Task: estimate the DFT-PBE result for InAl2 (I4/mmm, No. 139).
Answer: density of states within about 0.2 eV of the Fermi level 0.447 states/eV per atom

Q: What does PBE0@PBE give for InAl2N3 (Cc, No. 9) ((010) plane strained biaxially by +1.5%, remaining dimensions unchanged)?
A: The calculated band gap is 3.7 eV.